Calculated properties

## hexagonal nickel monosilicide [No. 194]
DFT-PBE results
volumetric mass density: 5.606 g cm⁻³
⟨dNN⟩: 2.358 angstrom
unit-cell parameter a: 3.510 angstrom
lattice parameter c: 4.818 angstrom
shortest Ni–X distance (X any atom): 2.358 angstrom
experimental value: NiSi (B31 (MnP type), Pnma): density = 5.86 g/cm³

## hexagonal TaLuS₂ [No. 187]
DFT-PBE results
volumetric mass density: 8.261 g cm⁻³
⟨dNN⟩: 2.544 angstrom
unit-cell parameter a: 3.394 angstrom
lattice parameter c: 8.464 angstrom
average distance from the Lu site to its 2 nearest neighbors: 2.683 angstrom

## tetragonal ordered Al₀.₅In₀.₅N [No. 129]
DFT-PBE results
volumetric mass density: 6.417 g cm⁻³
⟨dNN⟩: 2.050 angstrom
unit-cell parameter a: 3.154 angstrom
lattice parameter c: 8.836 angstrom
average distance from the Al site to its 6 nearest neighbors: 2.160 angstrom

## VSe [Fm-3m]
DFT-PBEsol results
remark: not the ground state
volumetric mass density: 6.125 g cm⁻³
⟨dNN⟩: 2.602 angstrom
unit-cell parameter a: 5.203 angstrom
average distance from the Se site to its 6 nearest neighbors: 2.602 angstrom